At the PBEsol on HSE06 geometries level, the hafnium-vacancy pair (Hf<sub>Al</sub>–V<sub>Al</sub>) in AlN (aluminum nitride) (charge 0, spin 1, about Cs symmetry, nucleus: N with 4 Al at 1.89 to 1.90 Å, 2.89 Å from the atom with the most spin, mean of 2 alike) shows a ¹⁴N isotropic hyperfine coupling constant of 1.36 MHz, a dipolar hyperfine coupling T of ¹⁴N (A∥ = A<sub>iso</sub> + 2T) of 1.19 MHz, a quadrupolar coupling constant C<sub>Q</sub> for nitrogen-14 of -0.09 MHz and a local spin population from Voronoi analysis of 0.043 electrons. At the HSE06 hybrid DFT level, the calcium-hydrogen pair (Ca<sub>Ga</sub>–H<sub>i</sub>) in GaN (gallium(III) nitride) (charge +1, spin 1/2, about C1 symmetry, nucleus: N with 3 Ga at 1.96 to 1.98 Å and 1 Ca at 2.28 Å, with the most spin) shows a ¹⁴N isotropic hyperfine coupling constant of 26.6 MHz, a dipolar hyperfine coupling T of ¹⁴N (A∥ = A<sub>iso</sub> + 2T) of 35.3 MHz, a quadrupolar coupling constant C<sub>Q</sub> for nitrogen-14 of 4.04 MHz, an asymmetry of the EFG tensor of 0.03, a local spin population from Voronoi analysis of 0.753 electrons and a s-projected spin magnetization within the atom's PAW sphere of 0.019 electrons.